HSE06 with spin–orbit coupling predicts that the InAs/Zn$_{0.625}$Mg$_{0.375}$Se$_{0.5625}$Te$_{0.4375}$ interface on InAs(110) (remark: this method failed a lab check: barrier for electrons) has a conduction band discontinuity ΔE$_{c}$ (positive if higher in Zn$_{0.625}$Mg$_{0.375}$Se$_{0.5625}$Te$_{0.4375}$) of 0.994 eV. r²SCAN with hybrid band edges predicts that the a-Hf$_{0.9}$Ba$_{0.1}$O$_{1.9}$/Si heterojunction (remark: a learned potential made the glass; this method failed its lab check) has a conduction-edge offset (Hf$_{0.9}$Ba$_{0.1}$O$_{1.9}$ relative to Si) of 1.687 eV and a valence-edge offset (barrier for holes) of 3.251 eV. r²SCAN+rVV10 predicts that MoS$_{2}$(0001) [R3m]/InSe(0001) [P6$_{3}$/mmc] has a work of separation per unit area of 0.27 J m⁻², a minimum interfacial distance of 3.40 Å and an interface dipole Δ of 0.01 eV. r²SCAN predicts that La_Ge or La_Si at the SiO$_{2}$/Si$_{0.5}$Ge$_{0.5}$(001) interface (1.62×10¹⁴ per cm²) (remark: energies inside the insulator are largely the cost of charging the slab; a lone dopant may differ; an idealized interface; this method failed its lab check) has a site energy when replacing silicon in the interior of SiO$_{2}$, with the main interface site taken as zero of 3.25 eV. r²SCAN gives the a-Al$_{2}$Mg$_{2}$O$_{5}$/GaN heterojunction (remark: a learned potential made the glass) a gate dielectric density of 2.834 g/cm³ and an optical dielectric constant of the insulator of 2.681. r²SCAN+rVV10 predicts that F-43m AlAs(110) on P-4m2 InGaP2(112) [zincblende (110)], fit 4 has a work of separation per unit interface area of 1.05 J m⁻², a minimum distance across the interface of 2.34 Å and an interface dipole Δ of -0.01 eV. r²SCAN+rVV10 with HSE06 band edges gives P-4m2 InGaP2(100) [zincblende (110)] on C2/c ZrMo2O8(001) a valence band discontinuity ΔE$_{v}$ (positive if higher in InGaP$_{2}$) of 3.44 eV and a conduction band discontinuity ΔE$_{c}$ (positive if higher in InGaP$_{2}$) of 0.89 eV. r²SCAN predicts that a-HfO$_{2}$ with an OsTi metal gate (remark: a learned potential made the glass; this method failed a lab check: effective work function on HfO₂) has an EWF of 3.683 eV. r²SCAN with HSE06 band edges gives YSb in contact with Ge(111) (remark: this method failed its lab check) an n-type barrier height of 0.62 eV and a p-type barrier height of 0.04 eV. r²SCAN+rVV10 gives ZrGe(001) [Pnma]/Bi$_{2}$In$_{4}$S$_{9}$(101) [P2$_{1}$/m] (remark: this method failed a lab check: work of separation) a work of separation per unit area of 1.35 J m⁻². r²SCAN+rVV10 gives R3m InSe(0001) on I41/amd ScVO4(100) a work of separation per unit area of 0.25 J m⁻², a minimum interfacial distance of 3.17 Å and an interface dipole Δ of 0.08 eV. r²SCAN+rVV10 predicts that Ti(0001) deposited on orthorhombic perovskite-structured SrHfO$_{3}$(001) has an interface spacing of 1.16 Å. r²SCAN gives Y$_{3}$Ge$_{5}$ in contact with GaN(0001) a specific interface energy γ$_{i}$ of 0.98 J m⁻². r²SCAN+rVV10 predicts that YNbO$_{4}$(22$\bar{1}$) [C2/c]/Cu$_{2}$CdSiS$_{4}$(010) [Pmn2$_{1}$] has a work of separation per unit area of 0.68 J m⁻², a minimum interfacial distance of 2.03 Å and an interface dipole Δ of -0.15 eV. r²SCAN predicts that VNi$_{2}$ in contact with Ge(001) has a specific interface energy γ$_{i}$ of 0.74 J m⁻². r²SCAN+rVV10 with HSE06 band edges predicts that Be(0001) deposited on rock salt-structured KBr(110) has an n-type barrier height of 3.55 eV. r²SCAN+rVV10 gives NbSe$_{2}$(0001) [P6$_{3}$/mmc]/RbErS$_{2}$(0001) [R$\bar{3}$m] (remark: this method failed a lab check: work of separation) a work of separation per unit area of 0.50 J m⁻². r²SCAN+rVV10 predicts that Ag$_{2}$F(01$\bar{1}$1) [P$\bar{3}$m1]/V$_{2}$O$_{5}$(001) [P2$_{1}$/m] (remark: this method failed a lab check: work of separation) has a work of separation per unit area of 0.69 J m⁻². r²SCAN predicts that Ti in contact with Ga$_{2}$AsP(110) has a specific interface energy γ$_{i}$ of -1.23 J m⁻². r²SCAN gives NiSi$_{2}$ in contact with 4H-SiC(000$\bar{1}$) a specific interface energy γ$_{i}$ of 1.59 J m⁻². r²SCAN gives Y impurity at the Ni site of the NiSi(100)/Si(111) heterointerface (0.65×10¹⁴ per cm²) (remark: another sort of site lies lower; an idealized interface; this method failed its lab check) a change in electron barrier height upon doping of 0.01 eV. r²SCAN gives a-ZrO$_{2}$ with a largely disordered BaMo metal gate, interfacial oxygen 2 nm⁻² (remark: a learned potential made the glass) an electrode work function (WF) after interface cleavage of 2.553 eV and an unrelaxed work of separation of 3.126 J m⁻². r²SCAN+rVV10 with HSE06 band edges predicts that FeS$_{2}$(100) [Pa$\bar{3}$] contacted by HoTl(100) [Pm$\bar{3}$m] (remark: this method failed a lab check: a barrier's change between two metals on one substrate; 4f levels left out) has an n-type barrier height of 0.53 eV and a p-type barrier height of 1.70 eV. r²SCAN with HSE06 band edges predicts that PdGa$_{5}$ in contact with GaN(000$\bar{1}$) (remark: this method failed its lab check) has an n-type barrier height of 1.19 eV and a p-type barrier height of 1.96 eV.